First-principles data

Crystal  Space group  Case  Functional  Remark  Result
Sb4S3Te3  Cm  -  r²SCAN+rVV10  -  volume 29.0 Å³/atom
Li₂CdGeS₃Te  No. 8  -  r²SCAN  -  volume 23.3 Å³/atom
zirconium hafnium oxide Zr₃HfO₈  No. 25  strained +4.5% in shear between [100] and [010]  HSE06@PBE  -  calculated Eg (direct) 6.007 eV
chromium titanium molybdenum nitride CrTi₂MoN₄  No. 160  at the lattice parameters of CrTi₂ZrN₄  PBEsol+DMFT  -  calculated bandgap energy 0.00 eV
copper niobium sulfide Cu₃NbS₄  No. 121  at the lattice parameters of Cu₃NbSe₄  PET-OMAD-S (machine-learned potential)  -  arithmetic mean of the Voigt and Reuss shear moduli 23.88 GPa; E_VRH 58.95 GPa; elastic modulus C11 61.60 GPa; elastic modulus C12 24.68 GPa; elastic modulus C13 24.72 GPa; elastic modulus C33 61.40 GPa
S  No. 166  -  r²SCAN+D3(BJ)  doubtful  lattice parameter along the a axis 3.179 Å
Mg-Ir-Pt-In compound Mg₄IrPtIn₂  No. 187  -  vdW-DF3-opt1  -  volume 19.2 Å³/atom
zirconium ruthenium silicide ZrRuSi  No. 189  strained +1.2% in shear between [11̄00] and [0001]  r²SCAN  -  reflectivity at 589 nm 54.01 %; refractive index at 589 nm 4.285; Im(ñ) at 589 nm 3.055; refractive index at 193 nm 1.772; Im(ñ) at 193 nm 1.797
yttrium scandium gallium oxide Y₃ScGa₄O₁₂  No. 6  at the lattice parameters of Y₃ScAl₄O₁₂  r²SCAN  -  Debye temperature from elastic constants 640.8 K
monoclinic Cu₂SiS₃  -  strained +3.6% in shear between [100] and [010]  HSE06  -  electron effective mass 0.28 m_0
Hf-Pd compound HfPd₈  No. 139  -  HSE06  -  compression modulus 174 GPa
K₄NaLiB₂P₄  No. 8  at 1 GPa  LDA  -  volume 23.0 Å³/atom